Computed values

- Nb3Pt2 [P6_3/mmc, hexagonal]: DFT (LDA) average DOS within approximately ±0.2 eV of the Fermi level 0.933 states/eV per atom